Calculations on Si1 Ta4 in Pbcm with r2SCAN yield a ρ of 14.71 g cm⁻³, an energy relative to the most stable decomposition products of 91 meV atom⁻¹, a cohesive energy of 7.60 eV atom⁻¹ and a density of states at the Fermi level of 0.80 per eV per atom.
With r2SCAN+rVV10, we obtain for Co1 Ir1 Pt2 Te6 in P2/m a ρ of 10.00 g cm⁻³, an energy relative to the most stable decomposition products of 51 meV atom⁻¹, a cohesive energy of 4.31 eV atom⁻¹ and a density of states at the Fermi level of 0.29 per eV per atom.
With r2SCAN, we obtain for yttrium nickelate in P1 a ρ of 5.35 g cm⁻³ and a cohesive energy of 5.85 eV atom⁻¹.
Calculations on layered perovskite distrontium ruthenate with r2SCAN yield a ρ of 5.88 g cm⁻³, an energy relative to the most stable decomposition products of -11 meV atom⁻¹, a cohesive energy of 5.39 eV atom⁻¹ and a density of states at the Fermi level of 0.22 per eV per atom. Experimentally, it has a density of 5.911 g/cm³ (K2NiF4 type).
With r2SCAN+rVV10, we obtain for TeSO in P1 a ρ of 4.35 g cm⁻³, an energy relative to the most stable decomposition products of 58 meV atom⁻¹, a cohesive energy of 3.35 eV atom⁻¹ and a density of states at the Fermi level of 0.10 per eV per atom.
With r2SCAN, we obtain for Ca5 Ni9 in R3m a ρ of 5.38 g cm⁻³, an energy relative to the most stable decomposition products of 34 meV atom⁻¹, a cohesive energy of 3.82 eV atom⁻¹ and a density of states at the Fermi level of 0.72 per eV per atom.
With r2SCAN, we obtain for CsNaLiYBi2 in Pmmn a ρ of 5.09 g cm⁻³ and a cohesive energy of 2.75 eV atom⁻¹.
With r2SCAN+rVV10, we obtain for Bi3 Sb1 Te6 in Pm a ρ of 7.28 g cm⁻³, an energy relative to the most stable decomposition products of -1 meV atom⁻¹ and a cohesive energy of 2.78 eV atom⁻¹.
Calculations on Cu2 Hf1 O3 in P-1 with r2SCAN yield a ρ of 8.13 g cm⁻³ and an energy relative to the most stable decomposition products of 105 meV atom⁻¹.
With r2SCAN+rVV10, we obtain for Se5 Sn1 W1 in P1 a ρ of 6.60 g cm⁻³, an energy relative to the most stable decomposition products of 45 meV atom⁻¹, a cohesive energy of 4.03 eV atom⁻¹ and a density of states at the Fermi level of 0.03 per eV per atom.
Calculations on Ga2 O6 Si1 Zn1 in P2<sub>1</sub>/c with r2SCAN yield a ρ of 5.36 g cm⁻³, an energy relative to the most stable decomposition products of 80 meV atom⁻¹ and a cohesive energy of 5.12 eV atom⁻¹.
Calculations on Co6RhPt in P4/mmm with r2SCAN yield a ρ of 11.21 g cm⁻³, an energy relative to the most stable decomposition products of 25 meV atom⁻¹, a cohesive energy of 4.98 eV atom⁻¹ and a density of states at the Fermi level of 0.65 per eV per atom.
Calculations on GeRuO3 in Cmc21 with r2SCAN yield a ρ of 7.32 g cm⁻³, an energy relative to the most stable decomposition products of 53 meV atom⁻¹, a cohesive energy of 5.14 eV atom⁻¹ and a density of states at the Fermi level of 0.25 per eV per atom.
Calculations on manganese selenite in Pnma with r2SCAN+U+rVV10 yield a ρ of 4.95 g cm⁻³.
With r2SCAN+rVV10, we obtain for Fe3 Se5 Ta1 in C2 a ρ of 6.20 g cm⁻³, an energy relative to the most stable decomposition products of 33 meV atom⁻¹, a cohesive energy of 4.60 eV atom⁻¹ and a density of states at the Fermi level of 0.27 per eV per atom.
With r2SCAN, we obtain for Ge1 Ho1 Li1 in P-62m a ρ of 6.77 g cm⁻³, an energy relative to the most stable decomposition products of -86 meV atom⁻¹ and a density of states at the Fermi level of 0.04 per eV per atom.